We ran HSE06-D3(BJ)//r²SCAN+rVV10 on the etch step (*O)3SiBr + H2O(g) → (*O)3Si(OH) + HBr(g) (H2O replacing Br) on α-cristobalite SiO2(101) with 4.9 single silanols per nm² (1.63 nm² cell) and found that its calculated electronic gap of the starting thin slab model, counting surface states is 7.19 eV, its energy of the highest occupied state of the initial slab, referenced to vacuum is -8.63 eV, its vacuum-aligned LUMO level of the starting slab is -1.44 eV, its calculated E_gap (thin slab, incl. surface states, TS) is 6.02 eV, its calculated gap between the highest occupied and lowest unoccupied levels of the thin slab, surface states included, after the step and loss of any gaseous product is 7.76 eV and its top of the slab's occupied states relative to vacuum at the end of the step, with any evolved gas removed is -9.21 eV. When the etch step (*Si)(*SiH)2SiH + HF(g) → (*SiH)2SiHF + *SiH (HF breaking the Si-Si back bond) on H/Si(110) at a coverage of one H on every top-layer Si atom (1.25 nm² cell) is calculated with HSE06-D3(BJ)//r²SCAN+rVV10 (remark: its k-points omit Γ, so the gap may be too wide), the calculated electronic gap of the starting thin slab model, counting surface states is 2.51 eV, the energy of the highest occupied state of the initial slab, referenced to vacuum is -5.54 eV, the vacuum-aligned LUMO level of the starting slab is -3.03 eV, the calculated E_gap (thin slab, incl. surface states, TS) is 2.39 eV and the calculated bandgap of the thin slab with surface states in the adsorbed-product configuration is 2.54 eV.